First-principles data

r2SCAN-D4//ωB97X-D3(BJ) gives the WO$_{2}$ + H⁻ channel of DEA to gaseous WO$_{2}$H (remark: not checked against measurements) a thermochemical threshold at 0 K of 2.66 eV.